1. tetragonal La2ZnTi2O8 (P-4m2): hybrid DFT (HSE06) calculated band gap 3.94 eV
2. orthorhombic CaFeAmO4 (Cmc21): hybrid DFT (HSE06) calculated band gap 2.80 eV